PBEsol gives C₂TaW (P4/mmm) (+2.4% biaxial strain in the (001) plane, other dimensions held) a calculated electronic band gap of 0.0 eV.
PBE gives γ-Ge₃N₄ a structural energy difference relative to the P63/m form of 104.3 meV/atom.
r2SCAN+rVV10 gives Cr₂GeSe₆Si (R3) an electron effective mass m* of 0.52 m0.
Stillinger-Weber (force field) gives Cd3ZnS4 (Cm) an average volume per atom of 24 Å^3/atom.
revPBE gives WMnO4 (Cmmm) a total magnetic moment per atom of 0.7 μB/atom.
r2SCAN predicts that Al₁₂Mo₂NbTa (Pmmm) has an a-axis length of 3.791 Å, a b of 7.660 Å, a lattice parameter c of 8.412 Å, a crystallographic density D_x of 5.368 g cm⁻³, an average nearest-neighbor distance ⟨d_NN⟩ of 2.684 Å and a min. Mo–1NN distance of 2.632 Å.
r2SCAN+D3(BJ) gives KLiSe (P4/nmm) (+1.6% uniaxial strain along [100]) a min. optical phonon freq. at Γ (imag. as negative) of 93.32 cm-1, a mean clamped-ion dielectric constant of 3.721 and a static refractive index n(0) averaged over directions of 1.929.
PBEsol gives AlCuRu (P3m1) (at 9 GPa) (remark: without LO-TO splitting) a highest optical phonon frequency at Γ of 378 cm-1.
PBE+D3(BJ) gives CdZnTe2 (P-4m2) an electron effective mass m* of 0.07 m0.
PET-OMat-S+D3(BJ) (machine-learned potential) predicts that S (P3121) (+0.8% biaxial strain in the (11-20) plane) has a min. optical phonon freq. at Γ (imag. as negative) of 131.2 cm-1.
PBEsol+D3(BJ) predicts that GeIn₂O₇Si (Cm) has an electron effective mass m* of 0.28 m0.
PET-MAD-S 1.6+D3(BJ) (machine-learned potential) predicts that ordered In₀.₄Ga₀.₆N (C2) (-2% uniaxial strain along [010]) has an average volume per atom of 13 Å^3/atom.